Simulation summary

LDA gives a neutral Sb interstitial in In3GaSb4 (P-4m2) (32-atom cell, from the pure elements) (remark: doubtful) a ΔE_f of 2.17 eV.

WC gives NiAl2O4 (I41/amd) a N(E) within ~0.4 eV of E_F of 0.432 states/eV per atom, a spin polarisation in the vicinity of the Fermi level of -99.98 % and a largest local magnetic moment (spin contribution) of 1.591 Bohr magnetons.

r2SCAN+rVV10 predicts that Pd(Ge) in chalcopyrite CdGeP2 (I-42d) (6.25% Pd substitution) has a total magnetization of the cell of 1.996 Bohr magnetons and a largest local magnetic moment (spin contribution) of 0.433 Bohr magnetons.

r2SCAN predicts that a neutral V-on-Ni antisite in V3Pt4Ni (Pmmm) (32-atom cell) has a N(E) within ~0.4 eV of E_F of 0.905 states/eV per atom.

r2SCAN predicts that the (110) face of Fe3MnNi3Pt (P4mm) (film 5.5 angstroms in thickness) has an average distance from each atom to its closest neighbor of 2.458 Å, a z_max − z_min of the slab's atomic positions of 4.173 Å and a shortest interatomic distance of 2.384 Å.

optB88-vdW predicts that CTi2 (I41/amd) has a N(E) within ~0.4 eV of E_F of 0.547 states/eV per atom.

r2SCAN predicts that the (010) face of double perovskite La2MgO6Pt (film 11.3 angstroms in thickness) has an electron affinity (EA) of 4.52 eV.

OFR2 gives Ca2LaNi (P4mm) a N(E) within ~0.2 eV of E_F of 0.963 states/eV per atom and an average Fermi velocity of 2.555 10⁵ m/s.

r2SCAN gives the (11-20) face of C2Hf4InSb (P-6m2) (film 8.3 angstroms in thickness) a surface formation energy of 1.99 J m-2.

r2SCAN gives V(C)× in C2GeNb4Sb (P-6m2) (32-atom simulation cell) a N(E) within ~0.4 eV of E_F of 0.429 states/eV per atom.

LDA gives a freestanding sheet of ClCuSeTe (P21/c) (1-layer) an effective mass of electrons of 1.66 m_0.

r2SCAN+D3(BJ)-ATM predicts that CdMgS3Zn (Cm) has an E_form of -1.19 eV/atom.

HSE06 gives In substituting for Si (3-fold site) in Hf3Cu4Si4 (C2/m) (1 in 12) a N(E) within ~0.4 eV of E_F of 0.298 states/eV per atom.

SCAN+rVV10 gives a (0001) film of Co2AlGe2 (about 9 Å thick (on the ordered crystal's own axes)) a N(E) within ~0.2 eV of E_F of 0.388 states/eV per atom.

TM predicts that AsS3Se2Zr4 (C2/m) (remark: doubtful: it includes the strain energy of another functional's geometry) has a ΔH_mix relative to Zr4AsSe5 (C2/m) and Zr4AsS5 (C2/m) of -10.61 meV/atom.

PET-OMat-S (machine-learned potential) gives Pd2CuIn (I4/mmm) a bulk modulus of 135 GPa.

SCAN+rVV10 gives P(C) (next to 1 Si, 2 Ti and 1 W) in C4SiTi2W (Pm) (site fraction 1/16) (remark: doubtful: it includes the strain energy of another functional's geometry) a substitution energy E_sub of 0.11 eV.

r2SCAN+rVV10 gives BeCl6SbTl (P3) a reciprocal of the direction-averaged inverse hole effective mass of 6.124 m_0.

HISS+SOC gives the (001) surface of RbNa2AuO2 (Pnnm) (10.1 Å film) an electron affinity (EA) of 1.69 eV.

PET-OMat-S (machine-learned potential) gives Ni substituting for Mn in MnAu2Al (P4/mmm) (1 in 8) (remark: not the ground state; doubtful: it relaxed to a cell whose proportions differ from the given one's by over 8%) a substitution energy E_sub of -0.07 eV.

HSE06 predicts that BaMg2Sn2 (P4/nmm) (remark: doubtful: it includes the strain energy of another functional's geometry) has an E_form of -0.55 eV/atom.

r2SCAN predicts that V(Pd)× (site 3 of 3) in AlCa2Ge3Pd4 (P-4m2) (30-atom simulation cell) has an average outward displacement of the defect's nearest neighbors of -0.119 Å and a max. displacement of host atoms of 0.193 Å.

PET-OMat-S (machine-learned potential) gives Y3Si2 (P4/mbm) a bulk modulus of 73 GPa.

PBEsol predicts that the (010) face of AlCo3Mn2 (Cmmm) (film 5.9 angstroms in thickness) has a net spin moment of 1.36 μB/atom.